- La3Al4O7 in I4/mmm: r2SCAN, for the best-conducting or the mean polarisation (remark: above a zero of ε1 at 2.54 eV that is too damped to count) Epl of the lowest plasmon mode (best-conducting or average polarization) 11.45 eV